B3LYP gives rock-salt VN [Fm-3m] a Debye temperature of 872 K. Experiment gives it a Debye temperature of 420 K (B1, calorimetric, computed per mole of metal atoms only, low-temperature specific heat).
r2SCAN+D3 predicts that Cr<sub>23</sub>C<sub>6</sub> [Fm-3m, No. 225] has an a of 10.580 Å. In experiments on it, a = 10.6 Å.
DFT-HSE06 predicts that Li2EuGeS4 [I-42m] has a μ<sub>spin</sub>(Eu) of 6.92 μ_B.
r2SCANh predicts that Cs2CuCl4 [Pnma] has a calculated E<sub>g</sub>^dir of 2.01 eV.
DFT-r2SCAN gives orthorhombic Ru<sub>2</sub>Si<sub>3</sub> a heat of formation of -0.62 eV atom⁻¹.
revPBE+D3 predicts that rutile SnO2 [P42/mnm] has a low-frequency dielectric constant of 12.7. When it is measured, the static permittivity is 14 (cassiterite, natural mineral grains).
r2SCAN, corrected for spin-orbit coupling gives zinc-blende HgTe a heat of formation of -0.22 eV atom⁻¹. As measured, HgTe (F-43m) has a formation enthalpy of -33.9 kJ/mol, or -0.176 eV/atom (298 K).
optB88-vdW predicts that CsMnBr3 [P63/mmc] has a G (polycrystalline average) of 8.42 GPa, an isotropic Young's modulus of 21.9 GPa, a Poisson coefficient ν in the isotropic approximation of 0.300, an elastic constant C<sub>11</sub> of 33.3 GPa, an elastic constant C<sub>12</sub> of 12.1 GPa and an elastic constant C<sub>13</sub> of 7.8 GPa.